| compound | space group | system | method | remark | result |
|---|---|---|---|---|---|
| Al3Pd2 | P-3m1, No. 164 | freestanding (0001) thin film (t = 1.03 nm), slab of 10 atomic planes cleaved to leave Al 1.02 Å above the underlying Pd plane on each face, conduction along [11-20] at 300 K | PBEsol + non-self-consistent spin-orbit coupling on rescaled r2SCAN geometries | not checked against measurements | Sharvin conductance per width G_Sh/W at a Fermi-level offset of -0.2 eV 7.85 G₀/nm; Sharvin conductance per width G_Sh/W at a Fermi-level offset of -0.1 eV 6.91 G₀/nm; Sharvin conductance per width G_Sh/W at a Fermi-level offset of +0.1 eV 6.98 G₀/nm; Sharvin conductance per width G_Sh/W at a Fermi-level offset of +0.2 eV 6.99 G₀/nm |
| HfN (hafnium nitride) | Fm-3m, No. 225 | freestanding (100) thin film (t = 1.13 nm), 5-atomic-layer film with current flowing along [011] at 300 K | PBEsol + non-self-consistent spin-orbit coupling on rescaled r2SCAN geometries | not checked against measurements | Sharvin conductance per width G_Sh/W at a Fermi-level offset of -0.2 eV 14.1 G₀/nm; Sharvin conductance per width G_Sh/W at a Fermi-level offset of -0.1 eV 14.1 G₀/nm; Sharvin conductance per width G_Sh/W at a Fermi-level offset of +0.1 eV 13.7 G₀/nm; Sharvin conductance per width G_Sh/W at a Fermi-level offset of +0.2 eV 14.2 G₀/nm |
| Al3Sc (scandium trialuminide) | Pm-3m, No. 221 | freestanding (110) thin film (t = 1.3 nm), 9-atomic-layer slab, Al termination on both surfaces, ordered F overlayer adsorbed on the upper one at a coverage of 4.2 atoms/nm², 300 K, current ∥ [001] | RPBE on rescaled r2SCAN geometries | not checked against measurements | ballistic conductance per unit width 9.42 G₀/nm; ballistic conductance per unit cross-sectional area 0.555 ×10¹⁵ S/m²; (G_bal/A)/(G_bal/A)_bulk 0.966; relative conductivity σ/σ_bulk (constant-τ approximation, same τ for both) 0.666; ballistic conductance relative to the clean film along the same crystal direction 0.914 |
| Mo3Si (trimolybdenum silicide) | Pm-3n, No. 223 | freestanding (111) thin film (t = 0.74 nm), 11-atomic-layer slab, Si termination on both surfaces, 300 K, current ∥ [10-1] | RPBE on rescaled r2SCAN geometries | not checked against measurements | Sharvin conductance per width G_Sh/W at a Fermi-level offset of -0.2 eV 3.67 G₀/nm; Sharvin conductance per width G_Sh/W at a Fermi-level offset of -0.1 eV 3.21 G₀/nm; Sharvin conductance per width G_Sh/W at a Fermi-level offset of +0.1 eV 1.93 G₀/nm; Sharvin conductance per width G_Sh/W at a Fermi-level offset of +0.2 eV 1.99 G₀/nm |
| ZrSi2 (zirconium disilicide) | Cmcm, No. 63 | freestanding (001) thin film (t = 0.55 nm), 3-atomic-layer film with current flowing along [100] at 300 K | RPBE on rescaled r2SCAN geometries | not checked against measurements | ballistic conductance per unit width 5.12 G₀/nm; ballistic conductance per unit cross-sectional area 0.717 ×10¹⁵ S/m²; (G_bal/A)/(G_bal/A)_bulk 2.10; relative conductivity σ/σ_bulk (constant-τ approximation, same τ for both) 1.86 |
| OsAl | Pm-3m | free-standing 3.03 nm thick (111) film, 35 atomic layers, both faces Al-terminated, 300 K, current along [10-1] | RPBE on rescaled r2SCAN geometries | not checked against measurements | Sharvin conductance per width G_Sh/W at a Fermi-level offset of -0.2 eV 35.9 G₀/nm; Sharvin conductance per width G_Sh/W at a Fermi-level offset of -0.1 eV 36.6 G₀/nm; Sharvin conductance per width G_Sh/W at a Fermi-level offset of +0.1 eV 30.8 G₀/nm; Sharvin conductance per width G_Sh/W at a Fermi-level offset of +0.2 eV 29.5 G₀/nm |
| Co | P63/mmc | free-standing 1.19 nm thick (0001) film, 6 atomic layers, with 9.6 N atoms/nm² adsorbed in an ordered layer on the top face, 300 K, current along [11-20] | RPBE on rescaled PBEsol geometries | not checked against measurements | Sharvin conductance per width G_Sh/W at a Fermi-level offset of -0.2 eV 13.6 G₀/nm; Sharvin conductance per width G_Sh/W at a Fermi-level offset of -0.1 eV 13.6 G₀/nm; Sharvin conductance per width G_Sh/W at a Fermi-level offset of +0.1 eV 13.5 G₀/nm; Sharvin conductance per width G_Sh/W at a Fermi-level offset of +0.2 eV 13.8 G₀/nm |
| HfAl3 | I4/mmm, No. 139 | freestanding (001) thin film (t = 2.88 nm), D0₂₂ structure, 13 atomic layers, Al-terminated on both faces, 300 K, current along [110] | PBEsol on rescaled r2SCAN geometries | not checked against measurements | ballistic conductance per unit width 14.5 G₀/nm; ballistic conductance per unit cross-sectional area 0.390 ×10¹⁵ S/m²; (G_bal/A)/(G_bal/A)_bulk 0.843; relative conductivity σ/σ_bulk (constant-τ approximation, same τ for both) 0.659 |
| TaN (tantalum nitride) | Fm-3m, No. 225 | freestanding (111) thin film (t = 0.38 nm), 3-atomic-layer slab, Ta termination on both surfaces, 300 K, current ∥ [1-21] | PBEsol + non-self-consistent spin-orbit coupling on rescaled r2SCAN geometries | not checked against measurements | ballistic conductance per unit width 5.24 G₀/nm; ballistic conductance per unit cross-sectional area 1.07 ×10¹⁵ S/m²; (G_bal/A)/(G_bal/A)_bulk 0.675; relative conductivity σ/σ_bulk (constant-τ approximation, same τ for both) 0.427 |
| ScAl2 | Fd-3m, No. 227 | freestanding (111) thin film (t = 0.65 nm), slab of 5 atomic planes cleaved to leave Al 1.64 Å above the underlying Sc plane on each face, conduction along [1-21] at 300 K | DFT-r2SCAN | not checked against measurements; very sensitive to the Fermi level | Sharvin conductance per width G_Sh/W at a Fermi-level offset of -0.2 eV 5.59 G₀/nm; Sharvin conductance per width G_Sh/W at a Fermi-level offset of -0.1 eV 5.67 G₀/nm; Sharvin conductance per width G_Sh/W at a Fermi-level offset of +0.1 eV 2.55 G₀/nm; Sharvin conductance per width G_Sh/W at a Fermi-level offset of +0.2 eV 2.76 G₀/nm |
| W (tungsten) | Im-3m, No. 229 | freestanding (110) thin film (t = 1.12 nm), 5-atomic-layer slab, ordered F adsorption on the top side at a coverage of 7 × 10¹⁴ atoms/cm², conduction along [1-1-1] at 300 K | PBEsol on rescaled r2SCAN geometries | not checked against measurements | ballistic conductance per unit width 14.3 G₀/nm; ballistic conductance per unit cross-sectional area 0.989 ×10¹⁵ S/m²; (G_bal/A)/(G_bal/A)_bulk 1.04; relative conductivity σ/σ_bulk (constant-τ approximation, same τ for both) 0.757; ballistic conductance relative to the clean film along the same crystal direction 0.807 |
| PdSi (palladium monosilicide) | Pnma, No. 62 | freestanding (100) thin film (t = 1.68 nm), slab of 24 atomic planes cleaved to leave Si 0.97 Å above the underlying Pd plane on each face, conduction along [010] at 300 K | PBEsol on rescaled r2SCAN geometries | not checked against measurements | ballistic conductance per unit width 9.08 G₀/nm; ballistic conductance per unit cross-sectional area 0.422 ×10¹⁵ S/m²; (G_bal/A)/(G_bal/A)_bulk 0.846; relative conductivity σ/σ_bulk (constant-τ approximation, same τ for both) 0.543 |
| MoP (molybdenum phosphide) | P-6m2, No. 187 | freestanding (0001) thin film (t = 3.02 nm), 19-atomic-layer slab, Mo termination on both surfaces, ordered O overlayer adsorbed on the upper one at a coverage of 5.5 atoms/nm², 300 K, current ∥ [11-20] | PBEsol + non-self-consistent spin-orbit coupling on rescaled r2SCAN geometries | not checked against measurements | ballistic conductance per unit width 21.5 G₀/nm; ballistic conductance per unit cross-sectional area 0.556 ×10¹⁵ S/m²; (G_bal/A)/(G_bal/A)_bulk 0.885; relative conductivity σ/σ_bulk (constant-τ approximation, same τ for both) 0.600; ballistic conductance relative to the clean film along the same crystal direction 0.902 |
| PtAl2 | Fm-3m | free-standing 1.67 nm thick (100) film, 11 atomic layers, both faces Al-terminated, 300 K, current along [001] | PBEsol on rescaled r2SCAN geometries | not checked against measurements | ballistic conductance per unit width 17.0 G₀/nm; ballistic conductance per unit cross-sectional area 0.790 ×10¹⁵ S/m²; (G_bal/A)/(G_bal/A)_bulk 0.857; relative conductivity σ/σ_bulk (constant-τ approximation, same τ for both) 0.780 |
| Al3Ru2 | I4/mmm, No. 139 | freestanding (110) thin film (t = 1.09 nm), 5-atomic-layer film with current flowing along [1-1-1] at 300 K | PBEsol on rescaled r2SCAN geometries | not checked against measurements | ballistic conductance per unit width 5.61 G₀/nm; ballistic conductance per unit cross-sectional area 0.400 ×10¹⁵ S/m²; (G_bal/A)/(G_bal/A)_bulk 1.21; relative conductivity σ/σ_bulk (constant-τ approximation, same τ for both) 0.904 |
| AlPt | P213, No. 198 | freestanding (100) thin film (t = 4.88 nm), 40 atomic layers, both surfaces Al/Pt-terminated and cut 0.92 Å above the next Al/Pt plane, T = 300 K, transport along the higher-conductivity in-plane <100> direction | PBEsol on rescaled r2SCAN geometries | not checked against measurements | ballistic conductance per unit width 10.5 G₀/nm; ballistic conductance per unit cross-sectional area 0.167 ×10¹⁵ S/m²; (G_bal/A)/(G_bal/A)_bulk 0.798; relative conductivity σ/σ_bulk (constant-τ approximation, same τ for both) 0.724 |
| Ti | P63/mmc | free-standing 2.9 nm thick (10-11) film, 26 atomic layers, both faces Ti-terminated and cut 0.37 Å above the next layer, 300 K, current along [1-210] | RPBE on rescaled r2SCAN geometries | not checked against measurements; functionals differ widely on its moments | ballistic conductance per unit width 20.7 G₀/nm; ballistic conductance per unit cross-sectional area 0.548 ×10¹⁵ S/m²; (G_bal/A)/(G_bal/A)_bulk 0.884; relative conductivity σ/σ_bulk (constant-τ approximation, same τ for both) 0.745; relative contribution of the majority spin channel to the total ballistic conductance 49 % |
| Nb3Al | Pm-3n | free-standing 0.98 nm thick (100) film, 7 atomic layers, both faces Al/Nb-terminated, 300 K, current along the less conductive in-plane <100> axis | PBEsol + non-self-consistent spin-orbit coupling on rescaled r2SCAN geometries | not checked against measurements; functionals differ widely on its moments | Sharvin conductance per width G_Sh/W at a Fermi-level offset of -0.2 eV 5.41 G₀/nm; Sharvin conductance per width G_Sh/W at a Fermi-level offset of -0.1 eV 5.94 G₀/nm; Sharvin conductance per width G_Sh/W at a Fermi-level offset of +0.1 eV 4.79 G₀/nm; Sharvin conductance per width G_Sh/W at a Fermi-level offset of +0.2 eV 4.85 G₀/nm |
| AlCu3 | Pmmn, No. 59 | freestanding (100) thin film (t = 0.84 nm), 4 atomic planes, setting with b longer than a, at 300 K, conduction along [010] | DFT-r2SCAN | not checked against measurements | Sharvin conductance per width G_Sh/W at a Fermi-level offset of -0.2 eV 10.5 G₀/nm; Sharvin conductance per width G_Sh/W at a Fermi-level offset of -0.1 eV 9.79 G₀/nm; Sharvin conductance per width G_Sh/W at a Fermi-level offset of +0.1 eV 10.1 G₀/nm; Sharvin conductance per width G_Sh/W at a Fermi-level offset of +0.2 eV 10.3 G₀/nm |
| Rh | Fm-3m | free-standing 1.21 nm thick (110) film, 9 atomic layers, with 9.8 N atoms/nm² adsorbed in an ordered layer on the top face, 300 K, current along [1-10] | DFT-r2SCAN | not checked against measurements; magnetic here, unlike the bulk, perhaps spuriously; functionals differ widely on its moments | Sharvin conductance per width G_Sh/W at a Fermi-level offset of -0.2 eV 24.6 G₀/nm; Sharvin conductance per width G_Sh/W at a Fermi-level offset of -0.1 eV 23.0 G₀/nm; Sharvin conductance per width G_Sh/W at a Fermi-level offset of +0.1 eV 22.5 G₀/nm; Sharvin conductance per width G_Sh/W at a Fermi-level offset of +0.2 eV 21.5 G₀/nm |
| Re (rhenium) | P63/mmc, No. 194 | freestanding (10-10) thin film (t = 1.19 nm), thickness 10 atomic layers, two Re-terminated surfaces, each cut 0.80 Å above the underlying layer, T = 300 K, I ∥ [0001] | PBEsol + non-self-consistent spin-orbit coupling on rescaled r2SCAN geometries | not checked against measurements | ballistic conductance per unit width 13.3 G₀/nm; ballistic conductance per unit cross-sectional area 0.863 ×10¹⁵ S/m²; (G_bal/A)/(G_bal/A)_bulk 0.868; relative conductivity σ/σ_bulk (constant-τ approximation, same τ for both) 0.507 |
| W2N | I41/amd | free-standing 0.79 nm thick (001) film, 12 atomic layers, both faces W-terminated and cut 0.14 Å above the next N layer, 300 K, current along the less conductive in-plane <100> axis | PBEsol + non-self-consistent spin-orbit coupling on rescaled r2SCAN geometries | not checked against measurements | ballistic conductance per unit width 4.14 G₀/nm; ballistic conductance per unit cross-sectional area 0.410 ×10¹⁵ S/m²; (G_bal/A)/(G_bal/A)_bulk 0.460; relative conductivity σ/σ_bulk (constant-τ approximation, same τ for both) 0.350 |
| Ag (silver) | Fm-3m, No. 225 | freestanding (111) thin film (t = 1.19 nm), 5-atomic-layer slab, ordered Cl adsorption on the top side at a coverage of 6.9 × 10¹⁴ atoms/cm², conduction along [1-21] at 300 K | RPBE on rescaled r2SCAN geometries | not checked against measurements; the adsorbed atoms are so close that they probably repel and overlap | Sharvin conductance per width G_Sh/W at a Fermi-level offset of -0.2 eV 11.9 G₀/nm; Sharvin conductance per width G_Sh/W at a Fermi-level offset of -0.1 eV 11.4 G₀/nm; Sharvin conductance per width G_Sh/W at a Fermi-level offset of +0.1 eV 10.8 G₀/nm; Sharvin conductance per width G_Sh/W at a Fermi-level offset of +0.2 eV 10.1 G₀/nm |
| Al3Cu2 | P-3m1, No. 164 | freestanding (0001) thin film (t = 1 nm), slab of 10 atomic planes cleaved to leave Al 0.95 Å above the underlying Cu plane on each face, conduction along [1-100] at 300 K | DFT-r2SCAN | not checked against measurements | Sharvin conductance per width G_Sh/W at a Fermi-level offset of -0.2 eV 8.79 G₀/nm; Sharvin conductance per width G_Sh/W at a Fermi-level offset of -0.1 eV 9.27 G₀/nm; Sharvin conductance per width G_Sh/W at a Fermi-level offset of +0.1 eV 9.27 G₀/nm; Sharvin conductance per width G_Sh/W at a Fermi-level offset of +0.2 eV 8.24 G₀/nm |